DFT results

Q: What does PBEsol on HSE06 geometries give for a vacancy of Si in diamond cubic Si in Fd-3m (charge -1, spin 1/2, about C2v symmetry, nucleus: Si with 4 Si at 2.35 to 2.36 Å, 3.99 Å from the atom with the most spin, mean of 4 alike) (remark: not the lowest state that a search found; the ground state is unsure; the isotropic part lacks core polarization)?
A: The ²⁹Si Fermi contact term is -11.5 MHz and the b(²⁹Si) (A∥ = a + 2b) is -1.98 MHz.